Simulation summary

Calculations on the gas-phase reaction WCl2(NH2)4 → WCl2(NH2)3 + NH2 with a collision-limit estimate on ωB97M(2)//PBE0-D3(BJ) (remark: not checked against measurements) yield an upper limit of log10 k∞ (k∞ in s⁻¹) at 200 °C of -4.0, an upper limit of log10 k∞ (k∞ in s⁻¹) at 300 °C of -0.1 and an upper limit of log10 k∞ (k∞ in s⁻¹) at 400 °C of 2.6.

With transition-state theory on r²SCAN+rVV10, we obtain for the reaction N-H* + BCl3 → N-BCl2* + HCl (first ligand exchange) on AlN(101̄0) surface with one NH₂ bonded to each topmost Al atom and one H to each topmost N atom (0.93 nm² cell) (remark: this method missed its lab check on barriers; a lower path may exist; the products lie above the transition state) a log10 of the rate constant (s⁻¹) for reaction from the adsorbed state at 100 °C of 10.7, a log10 of the rate constant (s⁻¹) for reaction from the adsorbed state at 200 °C of 11.1, a log10 of the rate constant (s⁻¹) for reaction from the adsorbed state at 300 °C of 11.3 and a log10 of the rate constant (s⁻¹) for reaction from the adsorbed state at 400 °C of 11.5.

With LC-ωPBE-D3(BJ)/SMD//B3LYP-D4, we obtain for the reaction Br₂ + Te(GeH₃)(GeH₂OH) → TeBr(GeH₃) + GeH₂Br(OH) in aqueous solution (undissociated molecules at 1 mol/L in pure water, no explicit solvent) (remark: checked against only a few measurements) a reaction Gibbs energy ΔrG at 25 °C of -149.0 kJ mol⁻¹.

Calculations on splitting of CHCHC* into co-products CHC* and CH* on the (111) face of iridium with harmonic transition-state theory on rev-vdW-DF2 (remark: this method missed its lab check on barriers) yield a log10 of the forward rate constant in s⁻¹ at 200 °C of 0.6, a log10 of the forward rate constant in s⁻¹ at 300 °C of 2.9, a log10 of the forward rate constant in s⁻¹ at 400 °C of 4.5 and a log10 of the site-normalized backward rate constant in s⁻¹ at unit coverages, 300 °C of 1.8.

With CCSD(T)//PBE0-D3(BJ), we obtain for the gas-phase reaction ZnCl2 → ZnCl + Cl a DH_298 (bond dissociation enthalpy) of 431.9 kJ mol⁻¹.

With B2GP-PLYP-D3(BJ)//ωB97X-D3(BJ), we obtain for the dissociative attachment process e + GeF₄ → F⁻ + GeF₃ in the gas phase (remark: not checked against measurements) a thermochemical reaction threshold ΔE(0 K) of 1.93 eV.

Calculations on B at a substitutional site neighboring In at a substitutional site (B_Si–In_Si) in c-elemental silicon (in its lowest form at each charge) with HSE06 yield a change in defect formation energy at -1.5% volumetric strain under hydrostatic deformation, charge state -1, Fermi level at the VBM of -47 meV, a change in defect formation energy at +1.5% volumetric strain under hydrostatic deformation, charge state -1, Fermi level at the VBM of 41 meV, a change in defect formation energy at -2% biaxial strain in the (001) plane, most favorable orientation, charge state -1, Fermi level at the VBM of -213 meV, a change in defect formation energy at +2% biaxial strain in the (001) plane, most favorable orientation, charge state -1, Fermi level at the VBM of -130 meV, a formation energy at -1% strain under [110] uniaxial stress relative to the unstrained crystal, charge state -1, energetically most favourable orientation, Fermi level at the valence band maximum of -114 meV and a formation energy at +1% strain under [110] uniaxial stress relative to the unstrained crystal, charge state -1, energetically most favourable orientation, Fermi level at the valence band maximum of -38 meV.

Calculations on an O atom (bonded to 1 In and 3 Zn at 1.93 to 2.22 Å) in InGaZnO₄ (amorphous, low density, 5.53 g/cm³) (defect-free, quenched sample 7) with HSE06 on r²SCAN geometries (remark: such values missed their lab check; a learned potential made the glass) yield a ¹⁷O quadrupolar coupling constant C_Q of 1.65 MHz.

With r²SCAN-D4//PBE0-D3(BJ), we obtain for the gas-phase reaction PH2(OMe) → PH + MeOH (remark: not checked against measurements; the products need a change of spin) an enthalpy of activation at 298 K (one step) of 254.7 kJ mol⁻¹.

With CCSD(T)//ωB97X-D3(BJ), we obtain for the gas-phase dissociative ionization e⁻ + TiH2Cl → TiHCl⁺ + H + 2 e⁻ (remark: not checked against measurements) a thermochemical reaction threshold ΔE(0 K) of 10.40 eV.

Calculations on an I atom (bonded to Al of the surface; one of 2 alike) of reacted SiH2I2 (split into SiH (on O), H (on Al) and 2 × I (on Al)) on bare α-Al₂O₃ (0001) substrate (coverage 0.73 per nm²) with r²SCAN ΔSCF on r²SCAN+rVV10 geometries (remark: its lab check passed, but had no case like this; other products may be lower) yield an I 3d5/2 core-electron binding energy (CEBE) from the adsorbate-free substrate's vacuum level on a scale anchored to one measured line of 623.64 eV.

Calculations on the elementary step Ru(cyclo[C(CHCH₃)CHCHCHCHCH])(CH₂CHCHCH₂)(ads) → Ru(CH₂CHCHCH₂)(ads) + cyclo[C(CHCH₃)CHCHCHCHCH](ads) on the Ru(101̄1) surface with RPBE//rev-vdW-DF2 (remark: this method puts whole depositions too far uphill; a bond is so stretched that an adsorbate may be little more than its pieces) yield a surface reaction energy ΔE, each adsorbate in its own cell of -0.47 eV.

With ωB97M-V//ωB97X-D3(BJ), we obtain for the gas-phase dissociation TeH(OEt)⁺ → Te(OEt) + H⁺ (remark: not checked against measurements) an energy change on dissociation at 0 K of 7.84 eV.

With TASK, we obtain for an As dangling bond (backed by one As, one Ga and one In) with O in place of the As near the interface of Al2O3 on As-terminated In0.5Ga0.5As(001) (0.9 Å into the In0.5Ga0.5As from interface 1, the upper As-terminated (001) face of In0.5Ga0.5As against Al2O3) (remark: one site in one model; one charge is only metastable; the defect moves or rebonds away from this site; its depth differs with its charge; the same calculation in HSE06 missed its lab check) a (+2/+1) charge transition level above the VBM of In₀.₅Ga₀.₅As of -1.82 eV.

Calculations on an adlayer of AlCl on Al-terminated θ-CuAl2(001) (1.46 nm² cell) with optB88-vdW//rev-vdW-DF2 (remark: not checked against measurements; lies above a mixture of thinner and denser layers in rev-vdW-DF2) yield an E_ads per adsorbate at 5.5 nm⁻² (average, negative = bound) of -1.82 eV and an E_ads per adsorbate at 6.8 nm⁻² (average, negative = bound) of -1.80 eV.

With rev-vdW-DF2//r²SCAN+rVV10, we obtain for the reaction [C6H5S]* + Ru(tmm)(CO)3 → [C6H5S]Ru(tmm)(CO)2* + CO (Ru(tmm)(CO)3 = tricarbonyl(trimethylenemethane)ruthenium) at a full inhibitor layer of benzenethiol (bound by PhSH → C6H5S* + ½ H2; 2.8 per nm²) on pristine (100) surface of TiN (1.78 nm² cell) (remark: not checked against measurements; the separated products may be too high) a ΔE, separated reactants → separated products of 0.91 eV.